Simulation summary

According to PBEsol, the Ca-Fe-Al compound CaFe$_4$Al$_8$ (I4/mmm) has an electronic mean free path λ at T = 300 K weighted by contribution to the current of 8.8 nm and a transport spin polarization P (majority minus minority) of 53 %.
According to PBEsol, the Sc-Fe-Al compound ScFe$_4$Al$_8$ (I4/mmm) has an electronic mean free path λ at T = 300 K weighted by contribution to the current of 10 nm and a transport spin polarization P (majority minus minority) of 30 %.
According to PBEsol, the Co-Ni compound Co$_5$Ni$_4$ (I4/mmm) has an electronic mean free path λ at T = 300 K weighted by contribution to the current of 69 nm and a transport spin polarization P (majority minus minority) of 95 %.
At the PBEsol level, the Gd-Tl compound GdTl$_3$ (Pm-3m) shows an electronic mean free path λ at T = 300 K weighted by contribution to the current of 7.8 nm and a current spin polarisation magnitude abs(P) of 0.0 %.
According to PBEsol, MnRh3Ga2 (P-3m1) has an electronic mean free path λ at T = 300 K weighted by contribution to the current of 23 nm and a transport spin polarization P (majority minus minority) of 6 %.
At the PBEsol level, the Mn-Ni compound MnNi$_3$ (I4/mmm) shows an electronic mean free path λ at T = 300 K weighted by contribution to the current of 13 nm and a transport spin polarization P (majority minus minority) of 64 %.
At the PBEsol level, MnPd2Pt5 (I4/mmm) shows an electronic mean free path λ at T = 300 K weighted by contribution to the current of 10 nm and a transport spin polarization P (majority minus minority) of 29 %.
At the PBEsol level, the Mn-Au compound MnAu$_8$ (I4/mmm) shows an electronic mean free path λ at T = 300 K weighted by contribution to the current of 12 nm and a current spin polarisation magnitude abs(P) of 0.0 %.